Computed values

Calculations on cubic PtCuAl in F-43m, #216 with vdW-DF3-opt1 yield a N(E) within ~0.2 eV of E_F of 0.354 states/eV per atom and a Fermi-surface average of v_F of 8.722 10⁵ m/s. With MGGAC, we obtain for tetragonal Np2Pd2In in P4/mbm, #127 (remark: not the ground state) a N(E) within ~0.2 eV of E_F of 1.229 states/eV per atom, a spin polarization P close to the Fermi level of 57.97 % and a max. atomic spin moment m_s of 3.624 μ_B. Calculations on the (100) face of orthorhombic YMn2PN in Cmcm, #63 (7.1 Å film) with r2SCAN yield a N(E) within ~0.2 eV of E_F of 0.486 states/eV per atom, a spin polarization P close to the Fermi level of -6.61 % and a max. atomic spin moment m_s of 3.197 μ_B. Calculations on tetragonal NbMo2 in I4/mmm, #139 with HSE06 yield a N(E) within ~0.2 eV of E_F of 0.357 states/eV per atom and a Fermi-surface average of v_F of 9.180 10⁵ m/s. With LDA, we obtain for a thin (100)-oriented layer of TlInSe (about 11 Å thick (on the ordered crystal's own axes)) a N(E) within ~0.2 eV of E_F of 0.148 states/eV per atom. With PBEsol+SOC, we obtain for a (001) film of HfAg (about 13 Å thick, with Ta for the outermost Hf) a N(E) within ~0.2 eV of E_F of 0.942 states/eV per atom. Calculations on ThCuAsO in P4/nmm with r2SCAN yield a N(E) within ~0.2 eV of E_F of 0.033 states/eV per atom. Calculations on the (11-20) surface of YNi2Ga in R-3m (12.3 Å film) with HSE06 yield a N(E) within ~0.2 eV of E_F of 0.537 states/eV per atom. With HSE06, we obtain for the (101) surface of Zr4CoGa in P4/mcc (4.1 Å film) a N(E) within ~0.2 eV of E_F of 0.722 states/eV per atom. Calculations on the (10-10) face of hexagonal Hf6PdGa2 in P-62m, #189 (20.2 Å film) with LDA yield a N(E) within ~0.2 eV of E_F of 1.079 states/eV per atom. Calculations on tetragonal Mg4In5Ga in P4/mmm, #123 with LDA yield a N(E) within ~0.2 eV of E_F of 0.378 states/eV per atom. With HSE06, we obtain for the (111) face of cubic Zr6In2N in Fm-3m, #225 (20.6 Å film) a N(E) within ~0.2 eV of E_F of 0.921 states/eV per atom. With PBEsol, we obtain for the (110) face of orthorhombic Zr3TaSi2 in Fmm2, #42 (6.8 Å film) a N(E) within ~0.2 eV of E_F of 0.930 states/eV per atom. With MS-B86bl, we obtain for CaZr4Zn5 in P4/mmm a N(E) within ~0.2 eV of E_F of 0.408 states/eV per atom. With r2SCAN, we obtain for the (110) surface of Mg4Sc3Ag in P4/mmm (7.4 Å film) a N(E) within ~0.2 eV of E_F of 1.076 states/eV per atom. With HSE06, we obtain for the (001) surface of CaZrP in P4/nmm (7.7 Å film) a N(E) within ~0.2 eV of E_F of 0.207 states/eV per atom. With vdW-DF3-opt1, we obtain for a thin (100)-oriented layer of BaPd2Sb2 (about 7 Å thick, with Pt for the outermost Pd) a N(E) within ~0.2 eV of E_F of 0.646 states/eV per atom. Calculations on the (010) surface of Cu3SbTe4 in Pmn21 (14.6 Å film) with PBEsol yield a N(E) within ~0.2 eV of E_F of 0.514 states/eV per atom. With vdW-DF2, we obtain for the (11-20) surface of Ta2MoCrN4 in P-6m2 (7.1 Å film) a N(E) within ~0.2 eV of E_F of 0.649 states/eV per atom. With LDA, we obtain for hexagonal zirconium ditelluride (ZrTe2) in P6_3mc, #186 a N(E) within ~0.2 eV of E_F of 0.345 states/eV per atom. Calculations on a thin (11-20)-oriented layer of RbPdF6 (about 8 Å thick (on the ordered crystal's own axes)) with WC (remark: doubtful: the average over energy may be far from the value at the Fermi level itself, and can even change the other way) yield a N(E) within ~0.2 eV of E_F of 1.591 states/eV per atom. With PBEsol, we obtain for the (11-20) face of rhombohedral Sc4Pt2AuAg in R-3m, #166 (7.0 Å film) a N(E) within ~0.2 eV of E_F of 0.681 states/eV per atom. With AM05, we obtain for the (100) face of orthorhombic Nb5Sn in Cmmm, #65 (4.6 Å film) a N(E) within ~0.2 eV of E_F of 0.891 states/eV per atom. With rev-vdW-DF2, we obtain for VSnSSe3 in Pm a N(E) within ~0.2 eV of E_F of 0.554 states/eV per atom, a spin polarization P close to the Fermi level of 59.36 % and a max. atomic spin moment m_s of 0.989 μ_B. With r2SCAN+SOC, we obtain for the (10-10) face of hexagonal Y3Pt2AuZn3 in P-62m, #189 (6.3 Å film) a N(E) within ~0.2 eV of E_F of 0.609 states/eV per atom. Calculations on the (010) face of monoclinic Sr2ScZrO6 in P2_1/c, #14 (5.8 Å film) with PBEsol yield a N(E) within ~0.2 eV of E_F of 0.955 states/eV per atom. Calculations on the (111) face of cubic Ni6Zn2C in Fm-3m, #225 (16.6 Å film) with r2SCAN+rVV10 yield a N(E) within ~0.2 eV of E_F of 0.428 states/eV per atom. With LDA, we obtain for the (11-20) face of rhombohedral Ti2NbMoC4 in R-3m, #166 (4.6 Å film) a N(E) within ~0.2 eV of E_F of 0.549 states/eV per atom. Calculations on the (110) face of tetragonal Y5PdAl4 in P4/mmm, #123 (10.0 Å film) with r2SCAN yield a N(E) within ~0.2 eV of E_F of 0.600 states/eV per atom. Calculations on monoclinic Ca2Pt2In in C2/c, #15 with PBEsol yield a N(E) within ~0.2 eV of E_F of 0.374 states/eV per atom. With HISS, we obtain for the (001) face of tetragonal IrCo in I4_1/amd, #141 (9.3 Å film) a N(E) within ~0.2 eV of E_F of 0.396 states/eV per atom, a spin polarization P close to the Fermi level of -20.10 % and a max. atomic spin moment m_s of 2.256 μ_B. With HSE06, we obtain for the (11-20) face of trigonal TaNbW4 in P-3m1, #164 (9.0 Å film) a N(E) within ~0.2 eV of E_F of 0.542 states/eV per atom.